{"compound": "O vacancy near the interface of amorphous HfO₂ on single-layer WS₂", "system": "d = 3.0 Å from interface 2 into a-HfO₂, local coordination 4 × Hf", "method": "HISS", "remark": "one site in one model; shallow levels aren't counted; a nearby site is lower; a lower state of another sort isn't counted; a lower structure may be missing", "most stable charge state from VBM to CBM of ML WS₂ [e]": 2}